First-principles data

Within HSE06 hybrid DFT, Al on Zr's site next to N on O's site in HfZrO4 in Pc (polar orthorhombic phase, Hf and Zr in alternate (001) planes, charge -1, spin 1/2, on the O site with 1 Hf and 2 Zr at a mean 2.11 Å, about C1 symmetry, nucleus: Zr with 6 O at 2.02 to 2.35 Å and 1 N at 2.25 Å, 2.25 Å from the atom with the most spin) is found to have a ⁹¹Zr nuclear quadrupole coupling constant (NQCC) of 26.1 MHz, an EFG asymmetry parameter η of 0.71, a ∫(ρ↑ − ρ↓) dV over the atom's Voronoi cell of -0.008 electrons, a l = 0 projected spin population in the atom's PAW sphere of -0.003 electrons, a d-projected spin magnetization within the atom's PAW sphere of -0.009 electrons and a f-projected spin magnetization within the atom's PAW sphere of 0.001 electrons.

The N(O)–La(Zr) pair in m-zirconium dioxide (charge +3, spin 1/2, on the O site with 3 Zr at a mean 2.09 Å, about C1 symmetry, nucleus: Zr with 7 O at 2.04 to 2.31 Å, 3.08 Å from the atom with the most spin) was studied in PBEsol on HSE06 geometries, where its ⁹¹Zr nuclear quadrupole coupling constant (NQCC) equals -35.0 MHz and its ∫(ρ↑ − ρ↓) dV over the atom's Voronoi cell equals 0.014 electrons.